Formula & Symmetry & Functional & Remark & Result \\
\hline
monoclinic BaSi$_{7}$N$_{10}$ & Pc & DFT-r2SCAN & - & ⟨q$_{Bader}$⟩(Ba) 1.61 e; ⟨q$_{Bader}$⟩(Si) 3.20 e; ⟨q$_{Bader}$⟩(N) -2.40 e \\
Bi5Nb3O15 & Pnc2 & r²SCAN+rVV10 & - & avg. Bader vol. (Bi) 18.9 Å³; avg. Bader vol. (Nb) 9.3 Å³; avg. Bader vol. (O) 13.4 Å³ \\
tetragonal LaYSi & I4/mmm & DFT-r2SCAN & - & compression modulus 58 GPa \\
orthorhombic Ag$_{5}$Au$_{6}$Sb & Immm & DFT-r2SCAN & - & interband contribution to ε$_{2}$ at 3 eV 8.2; interband contribution to ε$_{2}$ at 5 eV 4.5 \\
monoclinic C$_{4}$H$_{8}$CuN$_{2}$O$_{6}$ & P2$_{1}$/c & r²SCAN+rVV10 & - & net spin moment 0.00 μB per atom \\
trigonal BiSnTaO$_{6}$ & P$\bar{3}$1c & DFT-r2SCAN & - & C11 282 GPa; C12 136 GPa; C13 101 GPa; C33 156 GPa; C44 70.0 GPa; C15 19.4 GPa \\
rhombohedral La$_{2}$Rh$_{3}$Ge & R$\bar{3}$m & DFT-r2SCAN & - & Ge-site V$_{zz}$ -2.55 ×10²¹ V/m²; Ge-site field-gradient asymmetry parameter 0.00; magnitude of the Ge quadrupole coupling constant 12.1 MHz; highest nuclear quadrupole resonance frequency of germanium 2.02 MHz \\
tetragonal Mg$_{9}$AgIn$_{2}$ & P4/mmm & DFT-r2SCAN & - & ⟨q$_{Bader}$⟩(Mg) 1.14 e; ⟨q$_{Bader}$⟩(Ag) -3.64 e; ⟨q$_{Bader}$⟩(In) -3.33 e \\
MoNiIr2 & I4/mmm & DFT-r2SCAN & - & absolute value of the spin moment μ$_{S}$ at the Ni site (SOC included) 0.00 μB; net spin moment μ$_{S}$ from a spin-orbit calculation 0.00 μB per formula unit \\
tetragonal Fe$_{2}$RhPt & P4/mmm & DFT-r2SCAN & - & volume-specific absorption cross-section σ$_{abs}$/V of a small sphere in H₂O (400–700 nm) 8.3 μm²/μm³; volume-specific absorption cross-section σ$_{abs}$/V of a small sphere in H₂O (700–1350 nm) 2.6 μm²/μm³ \\
tetragonal Mg$_{3}$TiPd$_{4}$ & P4/mmm & DFT-r2SCAN & - & Ti-site V$_{zz}$ 0.57 ×10²¹ V/m²; Ti-site field-gradient asymmetry parameter 0.00; magnitude of the Ti quadrupole coupling constant 3.38 MHz; highest nuclear quadrupole resonance frequency of titanium 0.724 MHz \\
BaFeNiAs2 & I-4m2 & DFT-r2SCAN & - & nearest-neighbour Fe–As distance 2.37 Å; nearest-neighbour Ni–As distance 2.37 Å; nearest-neighbour Ba–As distance 3.44 Å \\
ZrZn7 & P4/mmm & DFT-r2SCAN & - & Zr 4d electron count per atom (filled states) 4.2; centre of gravity of the occupied Zr 4d states with respect to the Fermi energy -2.14 eV; Zn 3d electron count per atom (filled states) 10; centre of gravity of the occupied Zn 3d states with respect to the Fermi energy -7.94 eV \\
tetragonal CsNi(CN)$_{2}$Cl & I4/mmm & DFT-r2SCAN & - & m*$_{DOS}$ (electrons) 7.9 m0; N$_{C}$ (300 K) 5.6e+20 cm^-3; energy separation to the next conduction band of the same spin 0.37 eV; effective mass of a hole (m*$_{h}$) 2.2 m0; m$_{dh}$* 3.8 m0; effective density of states for holes at T = 300 K 1.9e+20 cm^-3 \\
Y2PtAl6Ge4 & R-3m & DFT-r2SCAN & - & ⟨q$_{Bader}$⟩(Y) 1.68 e; ⟨q$_{Bader}$⟩(Pt) -4.54 e; ⟨q$_{Bader}$⟩(Al) 1.86 e; ⟨q$_{Bader}$⟩(Ge) -2.49 e \\
rhombohedral TlCa$_{2}$TaO$_{6}$ & R3 & DFT-r2SCAN & - & E(VB) − E(VB−1) 0.00 eV \\
tetragonal LiBaInSb$_{2}$ & I$\bar{4}$m2 & DFT-HSE06 & - & calculated electronic band gap 0.45 eV \\
monoclinic GdIrBr$_{6}$ & C2 & r²SCAN+rVV10 & - & absolute value of the spin moment μ$_{S}$ at the Gd site (SOC included) 6.94 μB; net spin moment μ$_{S}$ from a spin-orbit calculation 6.97 μB per formula unit \\
monoclinic Li$_{2}$PaTe$_{3}$ & C2/m & r²SCAN+rVV10 & - & conduction-band effective mass at 12° from [101] 2.7 m0; electron m* (∥ b) 4.2 m0; conduction-band effective mass at 13° from [10$\bar{1}$] 5.9 m0 \\
RbK₂Pb₂F₇ & C2/m, No. 12 & DFT-r2SCAN & - & Pb 6p electron count per atom (filled states) 0.8; barycentre of the filled part of the Pb 6p band referenced to the valence band edge E$_{v}$ -3.54 eV; F 2p electron count per atom (filled states) 5.7; barycentre of the filled part of the F 2p band referenced to the valence band edge E$_{v}$ -2.90 eV \\
rhombohedral Ag & R$\bar{3}$m & DFT-r2SCAN & - & real part of the dielectric function at 633 nm -18; imaginary permittivity ε″ at 633 nm 2.5 \\
triclinic AgBiVO$_{5}$ & P$\bar{1}$ & DFT-r2SCAN & - & m*$_{DOS}$ (electrons) 11 m0; N$_{C}$ (300 K) 8.7e+20 cm^-3; energy separation to the next conduction band of the same spin 0.00 eV; effective mass of a hole (m*$_{h}$) 5.1 m0; m$_{dh}$* 7.1 m0; effective density of states for holes at T = 300 K 4.8e+20 cm^-3 \\
Sr3Mn2RhO9 & P-3m1 & r²SCAN+U & - & net spin moment 0.53 μB per atom \\
triclinic NiPd$_{2}$Cu$_{3}$ & P$\bar{1}$ & DFT-r2SCAN & - & nearest-neighbour Cu–Cu distance 2.53 Å; nearest-neighbour Ni–Cu distance 2.55 Å; nearest-neighbour Ni–Pd distance 2.58 Å \\
rhombohedral NiCr$_{3}$O$_{6}$ & R3 & r²SCAN+U & - & nearest-neighbour Cr–O distance 1.90 Å; nearest-neighbour Ni–O distance 1.99 Å \\
tetragonal CsRbCa$_{2}$P$_{2}$ & P4mm & r²SCAN+rVV10 & - & basal-plane hole effective mass 2.5 m0; hole effective mass along c 0.53 m0 \\
CmTlPo2 & R-3m & r²SCAN+rVV10 & - & mean atomic basin volume of curium from Bader analysis 23.5 Å³; avg. Bader vol. (Tl) 33.0 Å³; avg. Bader vol. (Po) 46.2 Å³ \\
NiRuRh & C2/m & DFT-r2SCAN & - & nearest-neighbour Ru–Ru distance 2.56 Å; nearest-neighbour Ni–Ru distance 2.58 Å; nearest-neighbour Rh–Rh distance 2.60 Å \\
K2PdTe3O12 & R-3m & r²SCAN shifted to the HSE06 gap & - & E$_{onset}$ (direct absorption, α = 1/μm) 3.27 eV; calculated onset–gap separation (E$_{onset}$ − E$_{gap}$) 0.23 eV; E$_{onset}$ (direct absorption, α = 10/μm) 3.94 eV; linear absorption coefficient (direct transitions, 589 nm) 0.00 per μm; ideal solar cell efficiency for a 0.5 μm thick absorber with direct absorption only 2.5 % \\
monoclinic HgHfGeO$_{5}$ & C2/c & DFT-r2SCAN & - & electron effective mass 0.47 m0 \\
orthorhombic NiRuSi & Pnma & DFT-r2SCAN & metallic, and in good metals electrons carry most of the heat & ratio of bulk to shear moduli (K/G) 2.52; compressional wave velocity 6.71 km s⁻¹; v$_{t}$ 3.42 km s⁻¹; mean sound speed 3.83 km s⁻¹; θ$_{D}$ 500 K; glass limit of κ$_{lat}$ 1.5 W m-1 K-1 \\
orthorhombic HfPtGe & Pnma & DFT-r2SCAN & - & L* 77; color coordinate a* 1; CIELAB b* 4; chroma C* 4 \\